DFT results

- monoclinic Li2ZnGeS4 (Pc): r2SCAN hole polaron mass 1.7 m_e
- chalcopyrite silver gallium sulfide (I-42d): r2SCAN hole polaron mass 0.97 m_e